Simulation summary

formula & symmetry & functional & result \\
\hline
CaO₆H₄ & P-1 & r2SCAN meta-GGA & volume 9.2 Å³/atom \\
BeScGe & P6₃/mmc & DFT (PBE) & density 4.47 g/cm³; energy above competing phases -17 meV/atom; cohesive energy 4.45 eV/atom; states at Fermi level 0.47 per eV per atom \\
TaCo₃Se₄ & P-43m & r2SCANh & volume 22.7 Å³/atom \\
V₂Cr₃Li₂S₈ & P-3m1 & the learned potential PET-OMATPES, at its own relaxed structure and not DFT's & volume, as a learned potential alone relaxes it 17.22 Å³ per atom; formation energy, as a learned potential alone relaxes it -1.233 eV per atom; energy above rivals, as a learned potential alone relaxes it 41 meV per atom \\
Sr4Fe3MoO12 & Cm & r2SCAN+U & volume 12.8 Å³/atom \\
Yb5Pt2 & C2/c & r2SCAN meta-GGA & volume 26.7 Å³/atom \\
FeMnKF₆ & F-43m & r2SCAN+rVV10 & magnetic moment 0.00 μB/atom \\
HfFeF₆ & Immm & a test of r2SCAN+U's magnetic order (no splitting calculated) & mean altermagnetic splitting in HSE06 0.000 eV \\
CuTlO₂ & Cmcm & r2SCAN+rVV10 & bulk modulus 43 GPa \\
OsMgBa₂O₆ & Fm-3m & r2SCAN meta-GGA & volume 13.2 Å³/atom \\
Sn₂MgF₆ & P2₁/c & HSE06 hybrid DFT & calculated band gap 5.23 eV \\
ZrNbZn6 & Fm-3m & r2SCAN meta-GGA & volume 15.6 Å³/atom \\